DFT results

C2H6N10S2 (P-1, No. 2) | HSE06+D3 | distance from carbon to the furthest atom in its first coordination sphere: 1.445 angstrom
C6H6N2O2Te (P-1, No. 2), at 2 GPa | r2SCAN+D3(BJ) | distance from carbon to the furthest atom in its first coordination sphere: 1.457 angstrom | change in cell volume: -11.36 %
C20H14N4 (P-1, No. 2), at 1.5 GPa | HSE06+D3 | distance from carbon to the furthest atom in its first coordination sphere: 1.433 angstrom | change in cell volume: -9.841 %
C4H4O2 (P21, No. 4), +2% biaxial strain in the (001) plane | HSE06+D3 | distance from carbon to the furthest atom in its first coordination sphere: 1.429 angstrom | strain perpendicular to the (001) plane: -1.937 %